Simulation summary

At the LAK on r2SCAN geometries level, an In atom (bonded to 5 O; to 6 O without the defect; 2.17 Å from the defect) at an O vacancy holding one H (charge -1; as H on metal; the missing O was bonded to 1 In and 3 Zn; nearest metals Zn at 1.5 Å, Zn at 1.9 Å, In at 2.2 Å, Zn at 2.7 Å and Zn at 2.9 Å) in amorphous indium zinc oxide with an atomic In:Zn ratio of 1:3 (remark: such values missed their lab check, which had only other elements; a learned potential made the glass; it may ionize in a larger cell; metals trap two of the electrons, and in HSE06 such forms are almost never as stable as charge +1) shows a quadrupole coupling C_Q of ¹¹⁵In of -259 MHz.

According to LAK on r2SCAN geometries, an In atom (bonded to 5 O; 2.67 Å from the defect) at interstitial H (charge -1; as a hydroxyl; nearest metals In at 2.3 Å, Zn at 2.4 Å, In at 2.5 Å, In at 2.7 Å and In at 2.9 Å) in amorphous 10:1:1 indium-gallium-zinc oxide (remark: such values missed their lab check, which had only other elements; a learned potential made the glass; it may ionize in a larger cell; metals trap two of the electrons, and in HSE06 such forms are almost never as stable as charge +1; includes a lasting rearrangement of the glass) has a quadrupole coupling C_Q of ¹¹⁵In of 148 MHz.

According to HSE06 on r2SCAN geometries, an In atom (bonded to 5 O; to 6 O without the defect; 3.72 Å from the defect) at interstitial H (charge -1; as H on metal; nearest metals Zn at 1.6 Å, In at 1.9 Å, Ga at 2.5 Å, Ga at 3.0 Å and Ga at 3.4 Å) in amorphous 1:1:2 indium-gallium-zinc oxide (remark: such values missed their lab check, which had only other elements; a learned potential made the glass; usually not the lowest form at this charge; includes a lasting rearrangement of the glass) has a quadrupole coupling C_Q of ¹¹⁵In of -252 MHz.

At the HSE06 on r2SCAN geometries level, an In atom (bonded to 5 O; 2.61 Å from the defect) at an O vacancy with one H 2.5 Å away (charge -1; as H on metal; the missing O was bonded to 2 In and 2 Zn; the metals nearest to the vacant site are In at 1.6 Å, In at 1.9 Å, In at 2.5 Å, Zn at 2.5 Å and Zn at 2.8 Å) in amorphous 5:1:6 indium-gallium-zinc oxide (remark: such values missed their lab check, which had only other elements; a learned potential made the glass; it may ionize in a larger cell; metals trap two of the electrons, and in HSE06 such forms are almost never as stable as charge +1; includes a lasting rearrangement of the glass) shows a quadrupole coupling C_Q of ¹¹⁵In of -171 MHz.